First-principles data

BiSnTe (Imm2) was studied in r2SCAN meta-GGA, where its net moment equals 0.00 μB per atom.
Within r²SCAN+U, CrO$_4$V (Pnc2) is found to have a net moment of 0.50 μB per atom.
Within r²SCAN+U, NO$_{20}$SbW$_5$ (Cm) is found to have a net moment of 0.00 μB per atom.
Ba3Cr2MoO9 (P63/mmc) was studied in r²SCAN+U, where its net moment equals 0.00 μB per atom.
YNi2InO7 (Imma) was studied in r²SCAN+U, where its net moment equals 0.00 μB per atom.
CGeMoSc$_2$ (Cmcm) was studied in r2SCAN meta-GGA, where its net moment equals 0.00 μB per atom.
Within r2SCAN meta-GGA, Ti12Ir2PtSi (Fm-3) is found to have a net moment of 0.00 μB per atom.
Sc2Ta2C3N (R-3m) was studied in r2SCAN meta-GGA, where its net moment equals 0.00 μB per atom.
BiF$_3$H$_8$N$_2$Pb$_2$Te$_3$ (R3m) was studied in optB86b-vdW, where its net moment equals 0.00 μB per atom.
Within r2SCAN meta-GGA, La$_3$O$_{12}$TaV$_2$ (C2/c) is found to have a net moment of 0.00 μB per atom.
Within r²SCAN+rVV10, Ac$_2$BiO$_2$ (Cmce) is found to have a net moment of 0.00 μB per atom.
Within r2SCAN meta-GGA, GaO$_6$Rh$_3$ (R$\bar{3}$) is found to have a net moment of 0.00 μB per atom.